Simulation summary

According to r2SCAN+rVV10//rev-vdW-DF2, the reaction HCOOH* → HCO* + OH* on Ru(10-15) precovered with 2.4 Me-amd per nm² (1.69 nm² cell, Me-amd: N,N'-dimethylacetamidinate) (remark: the same calculation in rev-vdW-DF2 missed its lab check on clean surfaces' barriers; any barrier to entering the layer is left out) has an apparent activation energy relative to the gas-phase reactant of -0.79 eV.